formula	method	remark	result
a-Si–C (52 at.% Si and 48 at.% C, 2.343 g/cm3)	r2SCAN+rVV10	a learned potential made the glass	elastic modulus 183.120 GPa; mean bond distance 1.939 Å; per-atom formation energy 0.332 eV atom⁻¹; hydrostatic stress (compression positive) -7.931 GPa
amorphous Si63N22H15 at 2.048 g/cm³	r2SCAN+rVV10	a learned potential made the glass	elastic modulus 89.575 GPa; average coordination number 3.680; mean bond distance 2.120 Å; per-atom formation energy -0.204 eV atom⁻¹; hydrostatic stress (compression positive) -3.303 GPa
a-Si–C–N (33 at.% Si, 39 at.% C and 28 at.% N, 3.075 g/cm3)	r2SCAN+rVV10	a learned potential made the glass	elastic modulus 300.458 GPa; average coordination number 3.528; mean bond distance 1.715 Å; per-atom formation energy -0.214 eV atom⁻¹; hydrostatic stress (compression positive) 5.896 GPa
a-Si-H (36 at.% H, balance Si, 1.839 g/cm3)	r2SCAN+rVV10	a learned potential made the glass	elastic modulus 53.061 GPa; average coordination number 4.000; mean bond distance 2.344 Å; per-atom formation energy 0.175 eV atom⁻¹; hydrostatic stress (compression positive) 0.699 GPa
a-Si–N (77 at.% Si and 23 at.% N, 2.402 g/cm3)	r2SCAN+rVV10	a learned potential made the glass	elastic modulus 133.917 GPa; mean bond distance 2.147 Å; per-atom formation energy -0.199 eV atom⁻¹; hydrostatic stress (compression positive) -2.292 GPa
a-B-H (24 at.% H, balance B, 2.201 g/cm3)	r2SCAN+rVV10	a learned potential made the glass	elastic modulus 289.385 GPa; average coordination number 6.195; mean bond distance 1.759 Å; per-atom formation energy 0.137 eV atom⁻¹; hydrostatic stress (compression positive) 13.945 GPa
a-B-H (32 at.% H, balance B, 2.122 g/cm3)	r2SCAN+rVV10	a learned potential made the glass	elastic modulus 263.744 GPa; average coordination number 6.324; mean bond distance 1.758 Å; per-atom formation energy 0.128 eV atom⁻¹; hydrostatic stress (compression positive) 19.032 GPa
a-Si–C (44 at.% Si and 56 at.% C, 2.299 g/cm3)	r2SCAN+rVV10	a learned potential made the glass	elastic modulus 194.321 GPa; mean bond distance 1.877 Å; per-atom formation energy 0.412 eV atom⁻¹; hydrostatic stress (compression positive) -7.695 GPa
amorphous C78Si22 at 2.014 g/cm³	r2SCAN+rVV10	a learned potential made the glass	elastic modulus 159.406 GPa; average coordination number 3.232; mean bond distance 1.679 Å; per-atom formation energy 0.581 eV atom⁻¹; hydrostatic stress (compression positive) -3.535 GPa
a-C-H-Si (24 at.% H and 9 at.% Si, balance C, 2.157 g/cm3)	r2SCAN+rVV10	a learned potential made the glass	elastic modulus 175.242 GPa; average coordination number 3.387; mean bond distance 1.593 Å; per-atom formation energy 0.333 eV atom⁻¹; hydrostatic stress (compression positive) 3.296 GPa
a-B-H (35 at.% H, balance B, 1.476 g/cm3)	r2SCAN+rVV10	a learned potential made the glass	elastic modulus 83.742 GPa; average coordination number 6.066; mean bond distance 1.785 Å; per-atom formation energy 0.062 eV atom⁻¹; hydrostatic stress (compression positive) -0.354 GPa
a-C-H (13 at.% H, balance C, 2.854 g/cm3)	r2SCAN+rVV10	a learned potential made the glass	elastic modulus 580.237 GPa; average coordination number 3.614; mean bond distance 1.510 Å; per-atom formation energy 0.477 eV atom⁻¹; hydrostatic stress (compression positive) 11.996 GPa